{"compound": "AgAlO2", "space_group": "P63/mmc", "system": "self-trapped electron", "method": "r2SCAN", "remark": "no self-trapped carrier was found", "trapping energy [eV]": 0.00}
{"compound": "monoclinic V₂Ca₂O₇", "space_group": "C2/m", "system": "substitutional Cl impurity at the O site (Cl_O), 2c lattice site at (0, 0, 0.5) in reduced coordinates", "method": "HSE06", "remark": "further charges may be stable", "transition level above valence band (+1/0) [eV]": 3.43, "transition level below conduction band (+1/0) [eV]": 1.35}